Simulation summary

When monoclinic Ca6SeS4 [C2/m] is calculated with DFT (LDA) (remark: doubtful: it includes the strain energy of another functional's geometry), the energy of mixing from Ca6S5 and Ca6Se5 in the C2/m structure is 3.761 meV/atom.

When monoclinic Ca6Se4S [C2] is calculated with SCAN0 (remark: doubtful: it includes the strain energy of another functional's geometry), the energy of mixing from Ca6S5 and Ca6Se5 in the C2/m structure is 4.724 meV/atom.